Simulation summary

compound & case & functional & atomic spin population (Voronoi partitioning) [electrons] \\
\hline
c-Si & vacancy–Li defect pair (V_Si–Li_i), charge +1, spin 1, about Cs symmetry, nucleus: Si with 3 Si at 2.31 to 2.35 Å and 1 Li at 2.46 Å, with the most spin, mean of 2 alike & DD-PBE0 on HSE06 geometries & 0.323 \\